Simulation summary

formula  space group  method  volume per atom [Å3/atom]
CuSnSbS₄  Imma  r²SCAN  22